Computed values

r2SCAN+rVV10 gives BaCuSb in P63/mmc (remark: may be too low, without LO-TO splitting) a highest lattice vibrational frequency of 175 cm⁻¹.
r2SCAN meta-GGA predicts that hcp Al has a highest lattice vibrational frequency of 343 cm⁻¹, an average phonon frequency of 222 cm⁻¹, a Θ<sub>D</sub> from the first moment of the phonon DOS of 427 K, a maximum phonon gap width Δω<sub>max</sub> of 0 cm⁻¹, a zero-point energy correction of 41.4 meV per atom and a specific heat at constant volume at 298 K of 0.835 J/g·K. Experimentally, Al (phase not stated) has a Debye temperature of 428 K (low temperature limit).
r2SCAN+rVV10 gives CuGaTe2 in R3m (remark: may be too low, without LO-TO splitting) a highest lattice vibrational frequency of 244 cm⁻¹.
r2SCAN meta-GGA gives MnFe15 in Pm-3m a highest lattice vibrational frequency of 307 cm⁻¹, an average phonon frequency of 219 cm⁻¹, a Θ<sub>D</sub> from the first moment of the phonon DOS of 420 K, a maximum phonon gap width Δω<sub>max</sub> of 0 cm⁻¹, a zero-point energy correction of 40.7 meV per atom and a specific heat at constant volume at 298 K of 0.406 J/g·K.